ScB3N4 (space group Amm2, orthorhombic) (ordered Imm2 structure) was studied in PBEsol, where its reflectance at 589 nm equals 23.22 %, its refractive index at 589 nm equals 2.854, its extinction coefficient at 589 nm equals 0.122 and its refractive index at 193 nm equals 2.465.
Within HSE06, Mo2CaBaO8 (space group I-4, tetragonal) (remark: doubtful) is found to have a hole mass (harmonic mean over directions) of 2.471 m_e.